DFT results

Si vacancy near the SiO2 interface with fully relaxed (001)-oriented Si0.5Ge0.5, 0.8 Å into the Si0.5Ge0.5 from interface 2, at a site bonded to 1 Ge + 2 O + 1 Si, Fermi level at the VBM of Si0.5Ge0.5, against Si / HSE06 (remark: one site in one model; the defect moves or rebonds away from this site; not checked against measurements) / formation energy of the defect with charge q = -1: 2.98 eV / formation energy of the defect with charge q = -2: 3.61 eV
wurtzite AlN (P63mc), Zn on Al's site next to interstitial H, charge +1, spin 1/2, about Cs symmetry, nucleus: Zn with 1 H at 1.85 Å, 3 N at 1.89 to 2.04 Å and 2 Al at 2.62 to 2.63 Å, part of the defect, 2.04 Å from the atom with the most spin / r2SCAN on HSE06 geometries / ⁶⁷Zn quadrupolar coupling constant C_Q: -43.9 MHz / site spin magnetisation (Voronoi-cell integration): 0.062 electrons
bare anatase TiO2(001), recoil ejection of O from the surface, outward normal impulse on the oxygen atom, bound to the surface via 3 titanium neighbors and recessed 0.92 Å from the highest atom, 1.28 nm² simulation cell at 0 K / r2SCAN molecular dynamics (remark: not checked against measurements; from the kinematics of one elastic head-on hit from behind, so not a sputtering threshold) / incident He ion energy E_i at which T_max reaches the recoil threshold: 17.2 eV / incident Ne ion energy E_i at which T_max reaches the recoil threshold: 11.2 eV / incident Ar ion energy E_i at which T_max reaches the recoil threshold: 13.5 eV / incident Kr ion energy E_i at which T_max reaches the recoil threshold: 20.5 eV / incident Xe ion energy E_i at which T_max reaches the recoil threshold: 28.5 eV / critical electron-beam energy for recoil ejection: 74.9 keV
O-O-bond-conserving cleavage of the Si-N bond of Si(NH2)(OH)2-NH2 by anionic HO2⁻ in water (cluster model of silicon nitride), 3 added explicit waters, c(etchant) = 1 mol/L, along the associative path / PBE0-D3(BJ)/SMD//B3LYP-D4 (remark: this method missed its lab check) / Gibbs free energy of the product complex relative to the separated reactants at 25 °C: -34.7 kJ mol⁻¹